Calculations on electron transport in monoclinic CaAu2F12 (C2) with r2SCAN+SOC (remark: The electrons are so heavy that they may hop rather than move in bands, which the calculation assumes) yield a Seebeck coefficient (1e+18 cm⁻³ doping, 300 K) of -743 μV/K, a Seebeck coefficient (1e+19 cm⁻³ doping, 300 K) of -544 μV/K, a Seebeck coefficient (1e+20 cm⁻³ doping, 300 K) of -347 μV/K and a Seebeck coefficient (1e+21 cm⁻³ doping, 300 K) of -156 μV/K.